Calculated properties

r2SCAN+U ΔSCF gives Y2Si4CN6 in P21/c (site: Y2) a ΔE_Stokes(Ce³⁺) of 0.48 eV.
r2SCAN+U ΔSCF gives Ba2Ca(BO3)2 in C2/m, #12 a ΔE_Stokes(Ce³⁺) of 0.51 eV.
r2SCAN+U ΔSCF gives orthorhombic LaLuO3 a ΔE_Stokes(Ce³⁺) of 0.48 eV.
r2SCAN+U ΔSCF gives BaGa2Se4 in Cccm, #66 a ΔE_Stokes(Ce³⁺) of 0.10 eV.
PBEsol ΔSCF gives KCaI3 in Cmcm, #63 a ΔE_Stokes(Ce³⁺) of 0.17 eV.
r2SCAN+U ΔSCF predicts that LiYSiO4 in P2_1/c, #14 has a ΔE_Stokes(Ce³⁺) of 0.54 eV.